Q: What does vdW-DF3-opt1 give for 1T-PdS2?
A: The density of states N(E) averaged over approximately EF ± 0.4 eV is 0.340 states/eV per atom.

Q: What does WC give for Pd substituting for Cu (site 1 of 4) in PtAg3Cu4 (space group Pmm2) (25% Pd)?
A: The density of states N(E) averaged over approximately EF ± 0.4 eV is 0.396 states/eV per atom.

Q: What does optB88-vdW give for a Zn atom occupying an In lattice site (4-fold site) in CaIn5O8 (space group F-43m) (1 in 20) (remark: doubtful: the k-mesh, or the interpolation on it, may be too coarse)?
A: The density of states N(E) averaged over approximately EF ± 0.4 eV is 0.082 states/eV per atom.

Q: What does DFT (LDA) give for Cu2InO4 (space group I41/a)?
A: The density of states N(E) averaged over approximately EF ± 0.4 eV is 0.480 states/eV per atom and the maximum local spin moment is 0.000 μ_B.

Task: estimate the DFT-PBEsol result for a neutral Sn-on-Ru antisite (next to 6 Sn and 3 U) in URuSn (space group P31m) (27-atom cell).
Answer: density of states N(E) averaged over approximately EF ± 0.4 eV 1.946 states/eV per atom, spin polarisation near the Fermi level 65.23 %, total magnetization of the cell 15.5 μ_B and maximum local spin moment 1.724 μ_B

Task: estimate the DFT-PBEsol result for ordered Ir2RhCoAl3.5Ga0.5 (space group C2/m) (close pair) (remark: doubtful).
Answer: density of states N(E) averaged over approximately EF ± 0.4 eV 0.387 states/eV per atom

Task: estimate the DFT-r2SCAN result for a Pt atom occupying a Ni lattice site in MgNi2P2 (space group I4/mmm) (1 in 10).
Answer: density of states N(E) averaged over approximately EF ± 0.4 eV 0.396 states/eV per atom

Q: What does DFT (LDA) give for Pd2Au3In8 (space group Cmmm)?
A: The density of states N(E) averaged over approximately EF ± 0.4 eV is 0.367 states/eV per atom.